DFT results

Compound & Space group & Case & Theory & Remark & Result & expt. \\
\hline
Ba2Ta15O32 & R-3 & - & r2SCAN & - & shear modulus 79 GPa; Young's modulus 201 GPa & - \\
ZrSn$_2$ & I4/mcm, No. 140 & - & r2SCAN & - & density 6.77 g/cm³; cohesive energy 4.29 eV/atom; states at Fermi level 0.371 per eV per atom & - \\
(10$\bar{1}$2)-oriented Os$_3$AlSi$_2$ surface & P$\bar{3}$m1, No. 164 & - & r2SCAN & - & work function 5.07 eV & - \\
(10$\bar{1}$1)-oriented Na$_3$Ge$_3$SbSi$_2$O$_{14}$ surface & P321, No. 150 & - & r2SCAN & may be polar & surface energy 1.29 J/m² & - \\
Ag$_3$Ni$_2$O$_6$ & P6$_3$/mcm, No. 193 & - & r2SCAN & - & largest atomic moment 0.11 μB; magnetisation 0.09 T; size of the spin polarisation at Fermi level 96 %; lead of parallel spins over the best other order 18 meV per magnetic atom & - \\
Sc$_4$SiTe$_4$ & I4/m, No. 87 & - & r2SCAN & - & volume 25.8 Å³ per atom & - \\
Cu$_2$V$_2$Mo$_7$S$_{18}$ & C2/m, No. 12 & - & r2SCAN & - & volume 17.9 Å³ per atom & - \\
gallium(III) sulfide (Ga$_2$S$_3$) & I$\bar{4}$, No. 82 & - & r2SCAN+rVV10 & - & density 3.47 g/cm³; energy above competing phases 13 meV/atom; cohesive energy 3.86 eV/atom & Ga2S3 (Cc): cohesive energy = 3.92 eV per atom (heats of formation); Ga2S3 (hexagonal): density = 3.7 g/cm³ \\
Gd$_8$V$_7$O$_{24}$ & P$\bar{1}$, No. 2 & - & r2SCAN+U & the magnetic order is undecided & largest atomic moment 6.85 μB; magnetisation 1.15 T; lead of parallel spins over the best other order -14 meV per magnetic atom & - \\
Ca$_5$V$_3$O$_{13}$ & P$\bar{1}$, No. 2 & - & r2SCAN+U & - & volume 13.3 Å³ per atom & - \\
M'-type lutetium tantalate & - & - & HSE06 & - & calculated least direct gap 6.12 eV & - \\
BaAg$_2$SiSe$_4$ & P3$_1$21, No. 152 & - & r2SCAN+rVV10 & - & net moment 0.00 μB per atom & - \\
Tc$_7$CN$_2$ & P$\bar{6}$m2, No. 187 & - & r2SCAN & - & energy of formation -0.18 eV per atom & - \\
LaYPb$_6$ & Fm$\bar{3}$m, No. 225 & - & r2SCAN & - & shear modulus 16 GPa; Young's modulus 43 GPa & - \\
CaHgMo$_2$O$_8$ & I$\bar{4}$, No. 82 & - & r2SCAN & - & bulk modulus 92 GPa & - \\
Ga$_4$Ir$_5$SiO$_{20}$ & Cmmm, No. 65 & - & r2SCAN & - & volume 10.2 Å³ per atom & - \\
Ca$_4$Al$_2$Sb$_2$Se$_3$ & P$\bar{3}$m1, No. 164 & - & r2SCAN & - & energy of formation -1.51 eV per atom & - \\
Ni$_4$Cu$_4$Bi$_3$Sb & Fm$\bar{3}$m, No. 225 & - & r2SCAN+rVV10 & - & net moment 0.00 μB per atom & - \\
Cd3SnAsPSe2 & Pmm2 & - & HSEsol & - & calculated least direct gap 0.57 eV; calculated band gap with spin-orbit coupling 0.53 eV; density 5.54 g/cm³; energy above competing phases 19 meV/atom & - \\
CsUV$_3$O$_{11}$ & P$\bar{1}$, No. 2 & - & r2SCAN & - & net moment 0.00 μB per atom & - \\
BaSc$_2$Se$_4$ & Pnma, No. 62 & - & r2SCAN+rVV10 & - & volume 25.6 Å³ per atom & - \\
Ni$_3$AuGe$_4$ & Pm, No. 6 & - & r2SCAN & - & density 9.25 g/cm³; energy above competing phases 70 meV/atom; cohesive energy 4.24 eV/atom; states at Fermi level 0.41 per eV per atom & - \\
Ir3Pt19Cu2Si12 & P-42m & (113) surface & r2SCAN & - & adsorption energy of whole CH4 in r2SCAN -0.13 eV & - \\
CsLa$_3$SnTe$_3$ & P2/m, No. 10 & - & r2SCAN+rVV10 & - & calculated band gap 0.00 eV & - \\
NiTh5O8 & P-3m1 & neutral O vacancy, O-rich & r2SCAN & - & defect formation energy 5.91 eV & - \\
MgAl$_2$Te$_2$Se$_2$ & R$\bar{3}$m, No. 166 & - & HSE06+D3 & - & calculated band gap 2.58 eV & - \\
(001)-oriented Ni$_3$Mo$_4$O$_{15}$ surface & P$\bar{1}$, No. 2 & - & HSE06, as a correction to r2SCAN+U+rVV10 & - & ionisation energy by HSE06 9.33 eV; electron affinity by HSE06 5.96 eV & - \\
(111)-oriented RhCuAl$_2$ surface & Fm$\bar{3}$m, No. 225 & - & r2SCAN & - & work function 4.35 eV & - \\
NiPt2Cu & P4/mmm & - & r2SCAN & - & calculated band gap 0.00 eV & - \\
IrPd$_2$TlAl$_2$ & P4/nmm, No. 129 & - & r2SCAN & - & volume 17.3 Å³ per atom & - \\
BaIrGa$_4$ & Pmma, No. 51 & - & r2SCAN & - & density 7.93 g/cm³; energy above competing phases 36 meV/atom; cohesive energy 3.94 eV/atom; states at Fermi level 0.33 per eV per atom & - \\
SrFe$_2$Ni$_3$ & P6/mmm, No. 191 & - & r2SCAN & - & density 6.94 g/cm³; energy above competing phases 110 meV/atom; cohesive energy 4.17 eV/atom; states at Fermi level 0.35 per eV per atom & - \\